CsRbCa2H6 in Fm-3m, No. 225 by r²SCAN-L -> me* 0.52 m₀
GdMnSi in P4/nmm, No. 129, Sb_Si, 1 out of 8 by DFT-HSE06 -> average DOS within approximately ±0.4 eV of the Fermi level 0.451 states/eV per atom, spin polarisation near the Fermi level -19.17 %, M_tot per cell 90.57 Bohr magnetons, highest spin moment of any atom 7.321 Bohr magnetons
TaNb6Mo2(100) in C2/m, No. 12, 19.5 Å slab by DFT-r2SCAN -> work function 3.8 eV
URh2B2C in Fmmm, No. 69 by DFT-PBEsol -> net magnetization 0.3 μB/atom
SrCuNiP2 in I-4m2, No. 119, Zn_Ni, 1 out of 5 by DFT-PBEsol -> energy of substitution 1.0 eV
MgScHf(100) in P4/nmm, No. 129, 7.9 Å slab by BEEF-vdW -> work function 3.4 eV
Mn3Ga2Al2 in C2/m, No. 12 by SevenNet-l3i5 (machine-learned potential) -> compression modulus 102 GPa
α-TeO2(100) in P41212, No. 92, 12.1 Å slab by DFT (LDA) -> conduction band minimum below the vacuum level 3.1 eV
HfZr6N7 in C2/m, neutral O interstitial, 28-atom cell, from the pure elements by DFT-PBEsol -> E_f -0.3 eV
MgCu2O3 in Pmmn, No. 59, C_O (4-fold site), 1 out of 24 by HSE12 -> average DOS within approximately ±0.4 eV of the Fermi level 0.151 states/eV per atom
La2RuZn3 in R-3m, No. 166 by r²SCAN-L -> average DOS within approximately ±0.4 eV of the Fermi level 0.780 states/eV per atom
Hf4TaSSe9 in P1 by r²SCAN+D3(BJ) -> average DOS within approximately ±0.4 eV of the Fermi level 0.251 states/eV per atom
Fe4Pt4Ni5 in P-1, No. 2, Pt_Fe^{0}, supercell size: 26 atoms, reference: pure elements by DFT-PBEsol (remark: doubtful: it relaxed to a cell whose proportions differ from the given one's by over 8%) -> E_f 0.1 eV
HfPd3 in Pm-3m, No. 221 by rev-vdW-DF2 (remark: doubtful) -> average DOS within approximately ±0.4 eV of the Fermi level 0.619 states/eV per atom
ZnGeO3 ilmenite, Co_Ge, 1 out of 8 by DFT-r2SCAN -> lattice parameter a 4.975 Å, c-axis lattice parameter 13.81 Å, avg. dopant–NN distance (6 neighbors) 1.961 Å, change in average atomic volume 0.069 %
MoVS4 in Cm, No. 8 by SCAN+rVV10 -> average DOS within approximately ±0.2 eV of the Fermi level 0.454 states/eV per atom
LaNi3GaB in P-31m, No. 162 by DFT-r2SCAN -> lattice parameter a 5.353 Å, c-axis lattice parameter 6.602 Å
SrMgPtGa2(100) in Imm2, No. 44, 8.7 Å slab by DFT-PBEsol -> specific surface energy 1.0 J/m²
ScIn2N3 in P3m1, No. 156 by DFT-r2SCAN (remark: doubtful) -> hole effective mass (harmonic mean over directions) 0.728 m₀
Y2Pt6P(10-11) in R-3m, No. 166, 14.0 Å slab by DFT-r2SCAN -> nearest-neighbor distance averaged over all atoms 2.483 Å, film thickness (nucleus to nucleus) 11.92 Å, minimum interatomic distance 2.306 Å
PbSnS2(010) in C2/m, No. 12, 12.3 Å slab by HISS+SOC (remark: doubtful: the cells may differ in a second way, such as a distortion that only some of them made, so their differences needn't come from the stated change) -> E_vac − E_VBM 5.0 eV
SnZrCl6 in R-3, No. 148, Cu_Sn, 1 out of 4 by TASK (remark: doubtful: the cells may differ in a second way, such as a distortion that only some of them made, so their differences needn't come from the stated change) -> calculated largest energy gap near the Fermi level 2.684 eV, calculated occupied-unoccupied gap 1.004 eV
TiRhPdGa in I-4m2, No. 119, Ti_Ga^{0}, 32 atoms/cell by MS-B86bl (remark: doubtful: the average over energy may be far from the value at the Fermi level itself, and can even change the other way) -> average DOS within approximately ±0.4 eV of the Fermi level 0.495 states/eV per atom
Ca2Ag7Al3 in P2/m, No. 10 by r²SCAN+rVV10 -> average DOS within approximately ±0.4 eV of the Fermi level 0.382 states/eV per atom
La5TlSe3S in Cm, No. 8 by DFT-r2SCAN -> E_f -1.9 eV per atom
ordered Mg0.25Cd0.75Te in I-42m, No. 121 by HSEsol -> calculated largest energy gap near the Fermi level 1.851 eV, calculated occupied-unoccupied gap 1.851 eV
HfRhPtZn in I-4m2, No. 119, V_Pt^{0}, 32 atoms/cell by DFT-PBEsol -> average DOS within approximately ±0.4 eV of the Fermi level 0.354 states/eV per atom
Sc3TlB in Pm-3m, neutral Sc vacancy, 35-atom cell, from the pure elements by r²SCAN+SOC (remark: doubtful: it includes the strain energy of another functional's geometry) -> E_f 3.9 eV
Pt6Cu5Sb in Immm, No. 71 by DFT-r2SCAN -> E_f -0.2 eV per atom
Sn2SbSe4(100) in Fdd2, No. 43, 6.9 Å slab by r²SCAN+rVV10 -> work function 5.4 eV
Hf5Ru6Sn in Immm, No. 71 by DFT-PBEsol -> average DOS within approximately ±0.4 eV of the Fermi level 0.220 states/eV per atom, G_Hill 107.3 GPa, Hill-averaged Young's modulus 275.6 GPa, VRH Poisson's ratio 0.285
ordered GaP0.75Sb0.25 in I-42m, No. 121, Ga_P^{0} (site 2 of 2), supercell size: 32 atoms, reference: pure elements by DFT-HSE06 (remark: doubtful: it includes the strain energy of another functional's geometry) -> E_f 2.3 eV